DFT results

c-In$_2$O$_3$, Cr$_{In}$, charge +1, spin 1, on the In site with 6 O at a mean 2.19 Å, about C2 symmetry, nucleus: In with 6 O at 2.12 to 2.32 Å, 3.82 Å from the atom with the most spin, mean of 2 alike by r2SCAN on HSE06 geometries (remark: the isotropic part lacks core polarization) → isotropic hyperfine coupling constant a$_{iso}$ for ¹¹⁵In 17.1 MHz, ¹¹⁵In anisotropic HF coupling A$_{aniso}$ (A∥ = A$_{iso}$ + 2A_aniso) 0.68 MHz
ZnGaInO$_4$ (space group #10), V$_{Ga}$, Ga and Zn ordered in rows, charge 0, spin 1/2, about C1 symmetry, nucleus: In with 6 O at 2.13 to 2.22 Å, 4.74 Å from the atom with the most spin by HSE06 hybrid DFT (remark: the state is in doubt; the isotropic part lacks core polarization) → isotropic hyperfine coupling constant a$_{iso}$ for ¹¹⁵In -7.07 MHz, ¹¹⁵In anisotropic HF coupling A$_{aniso}$ (A∥ = A$_{iso}$ + 2A_aniso) -0.21 MHz